When CuPt-ordered GaAlAs2 [R3m] is calculated with PET-OMAD-S+D3(BJ) (machine-learned potential), the volume is 22.1 Å³ per atom.
When Sn$_2$Mo$_2$N$_5$F$_5$ [Pm] (+0.75% [001]/[010] shear strain) is calculated with PBEsol (remark: doubtful: the cells may differ in a second way, such as a distortion that only some of them made, so their differences needn't come from the stated change), the nearest-neighbor distance averaged over all atoms is 1.918 Å, the shortest Sn–neighbor distance in the first coordination shell is 1.946 Å and the d$_{max}$ from Sn to its first coordination shell is 2.400 Å.
When GeInSbS$_4$ [I-4m2] is calculated with PBE, the volume is 22.8 Å³ per atom.
When InGaAlAs3 [P3m1] is calculated with PBE, the volume is 25.7 Å³ per atom.